{"compound": "LiCu₄Mg₉BeAl₅Te₂₀", "space_group": "I4̄, #82", "method": "r²SCAN+rVV10", "energy above competing phases [meV/atom]": 25, "cohesive energy [eV/atom]": 3.38}
{"compound": "ZrMo2O8", "space_group": "C2/c", "method": "r2SCAN", "energy above competing phases [meV/atom]": -9, "cohesive energy [eV/atom]": 6.14}
{"compound": "RbPt₂In₃", "space_group": "P4/nmm, #129", "method": "r²SCAN+rVV10", "remark": "with spin-orbit coupling", "energy above competing phases [meV/atom]": 47}
{"compound": "Ca₃GeSe₃S", "space_group": "P2₁, #4", "method": "r²SCAN+rVV10", "energy above competing phases [meV/atom]": 29}
{"compound": "BaSr₂Al₂N₄", "space_group": "Pnna, #52", "method": "r2SCAN", "energy above competing phases [meV/atom]": 15}
{"compound": "Sr₇PtSn₈O₂₄", "space_group": "P4/mmm, #123", "method": "r²SCANh", "energy above competing phases [meV/atom]": 44}
{"compound": "OsPt₃Sb₃As₃Te₂", "space_group": "P2₁, #4", "method": "r²SCAN+rVV10", "energy above competing phases [meV/atom]": 53, "cohesive energy [eV/atom]": 4.51}
{"compound": "MoSeS", "space_group": "P3m1, #156", "method": "r²SCAN+rVV10", "energy above competing phases [meV/atom]": 11}